Computed values

r2SCAN+rVV10 gives cubic K2SiCl6 (#225) an effective hole mass mh* along the direction of largest mass of 1.82 mₑ, a separation ΔE between the top valence band and the next lower band at the hole band edge of 0.00 eV, a smallest vertical gap to the next band up among states near the conduction band edge of 3.03 eV and a smallest energy separation to the next band among states near the valence band maximum of 0.00 eV.